Simulation summary

crystal  space group  case  functional  remark  result
CaLaNiCu  Amm2  (110) face, thickness t = 5.7 Å  HSE06  -  theoretical bandgap 0.00 eV
HfSi2C3  Imm2  Lu-on-Hf substitution, 1 in every 9 substituted  PBEsol  doubtful: the moment doesn't fit the electron count, so bands are partly filled on this k-mesh  net μ_spin per cell 0.700 Bohr magnetons; largest on-site spin moment 0.102 Bohr magnetons
ordered YGa0.75Al0.25  Pmm2  neutral Al-on-Y antisite (next to 2 Al and 5 Ga), simulation box of 32 atoms  r²SCAN  -  average displacement of first-nearest-neighbor atoms away from the defect site 0.018 angstrom; greatest distance moved by any host atom 0.133 angstrom
ScIn3Cr2O12  Amm2  -  HSE06  -  theoretical bandgap 3.08 eV
ZrTa4C5  I4/mmm  neutral Zr-site vacancy, relative to the pure elements, supercell of 50 atoms  HSE06  doubtful: it includes the strain energy of another functional's geometry  E_f 6.23 eV
B2 TiRu  Pm-3m  -  mBEEF  -  near-Fermi-level density of states (DOS, window half-width ≈ 0.4 eV) 0.248 states/eV per atom
ScRuIn  P-62m  -  PBEsol  -  near-Fermi-level density of states (DOS, window half-width ≈ 0.2 eV) 0.825 states/eV per atom; Voigt–Reuss–Hill shear modulus 19.92 GPa; Young's modulus (Voigt–Reuss–Hill average) 56.76 GPa; C11 168.4 GPa; C12 157.2 GPa; C13 93.73 GPa
calcium molybdate (CaMoO4)  I41/amd  (110) face, thickness t = 7.8 Å  PBEsol  -  electron affinity 3.98 eV
YCoAl2  Cmcm  (001) face, thickness t = 7.0 Å  HSE06  -  near-Fermi-level density of states (DOS, window half-width ≈ 0.2 eV) 0.371 states/eV per atom
BaSbGaS4  P21/m  neutral S vacancy (site 2 of 3), 28-atom cell, from the pure elements  r²SCAN  doubtful: it includes the strain energy of another functional's geometry  E_f 1.97 eV
La6Sb3As2Te  C2/m  neutral As-site vacancy, simulation box of 36 atoms  HSE06  -  near-Fermi-level density of states (DOS, window half-width ≈ 0.4 eV) 0.294 states/eV per atom
MgPd3P  P21/m  -  PET-MAD-S 1.6 (machine-learned potential)  without LO-TO splitting  ω_max(Γ) 409 1/cm